First-principles data

MoN₂Zr (No. 187); PET-OMAD-S (machine-learned potential); C44: 132.0 GPa
Si₄Ti₂VZr (No. 47); revPBE (remark: doubtful: it includes the strain energy of another functional's geometry); enthalpy of formation: -0.42 eV per atom
Ge3Si7 (Imm2), +3% biaxial strain in the (001) plane, other dimensions held; PBE; reciprocal of the direction-averaged inverse hole effective mass: 0.139 m0; E_strained − E_unstrained: 21.25 meV atom⁻¹; ⟨σ_∥⟩ (tension positive): 4.967 GPa
rocksalt FLi; r²SCAN; calculated E_g (direct): 10.63 eV [experiment: band gap 13.6 eV (direct, at zone centre)]